Simulation summary

* tetragonal TiNi2Ga (P4/mmm): optB86b-vdW theoretical band gap 0.00 eV
* Cs2PdH6 (Fm-3m): r2SCAN hole mass (harmonic mean over directions) 2.084 m_e, shear modulus (Hill average) 5.37 GPa, Young's modulus (Hill average) 14.18 GPa, elastic constant C11 20.17 GPa, elastic constant C12 9.74 GPa